With HSE06, we obtain for tetragonal ruthenium diselenide (RuSe<sub>2</sub>) (P4<sub>2</sub>/mnm) a calculated band-gap energy of 0.00 eV. In experiments on RuSe2 (Pa-3), the band gap is 0.9 eV. Calculations on tetragonal ordered CdS<sub>0.6</sub>Se<sub>0.4</sub> (I-4m2) (-2% uniaxial strain along [001]) with TPSS yield a calculated band-gap energy of 1.02 eV. Calculations on Ba6Sr2MgCa3 (Imm2) with GAM yield a calculated band-gap energy of 0.00 eV. With HISS, we obtain for orthorhombic LiNi<sub>2</sub>Ge (Immm) a calculated band-gap energy of 0.00 eV. With r2SCAN+SOC, we obtain for orthorhombic PtRh<sub>2</sub>Cd (Cmmm) a calculated band-gap energy of 0.00 eV. With HISS+SOC, we obtain for trigonal Te<sub>4</sub>As<sub>3</sub>PCl<sub>4</sub> (P3m1) a calculated band-gap energy of 1.78 eV. With HISS+SOC, we obtain for orthorhombic ZnInNO (Pmc2<sub>1</sub>) a calculated band-gap energy of 1.91 eV. With HSE06, we obtain for tetragonal Zn<sub>3</sub>SnTe<sub>4</sub> (I-42m) a calculated band-gap energy of 0.76 eV. With HSE06+D3(BJ), we obtain for triclinic H<sub>2</sub>InCl<sub>5</sub> (P1) a calculated band-gap energy of 4.97 eV. Calculations on orthorhombic TaTiVCu (Ama2) with HSE06 yield a calculated band-gap energy of 0.00 eV. With HISS+SOC, we obtain for rhombohedral ZnSb<sub>2</sub>Te (R3m) a calculated band-gap energy of 0.18 eV. With HISS, we obtain for trigonal HfNbSnC (P-3m1) a calculated band-gap energy of 0.00 eV. Calculations on ordered In₀.₂Ga₀.₂Al₀.₆P (Imm2, no. 44) (+1% (001) biaxial strain) with rMS-RPBEl yield a calculated band-gap energy of 1.79 eV. With HSE06, we obtain for Ga3AlSb4 (Amm2) a calculated band-gap energy of 0.90 eV. With PBEsol, we obtain for tetragonal AgZr<sub>6</sub>Al (P4/mmm) a calculated band-gap energy of 0.00 eV. With PBEsol, we obtain for InAlSb2 (P3m1) a calculated band-gap energy of 0.40 eV.